At the r2SCAN+rVV10 level, the band of the bend of OH bonded to Si (mixed with the Si-O stretch of OH bonded to Si; 6 modes per cell) at the reacting site after the step O-H* + MoOCl4 → O-MoOCl3* + HCl on α-cristobalite SiO2(101) with 4.9 single silanols per nm² (1.6 nm² cell) (remark: such values missed their lab check in r2SCAN+rVV10; the product may have lower forms) shows a position of the band's lowest-lying mode in the harmonic approximation of 863 cm-1, a max. harmonic freq. in the band of 942 cm-1, a ν̃_harm (E ⊥ surface) of 903 cm-1 and a harmonic IR band position for light polarized parallel to the surface of 889 cm-1. At the rev-vdW-DF2 level, CH<sub>2</sub>C(CH<sub>2</sub>)CH<sub>2</sub>O* + O* -> CH<sub>2</sub>C(CH<sub>2</sub>)CHO* + OH* on Ru (0001) (remark: not checked against measurements) shows a ΔE<sub>rxn</sub> (species adsorbed separately) of 0.35 eV.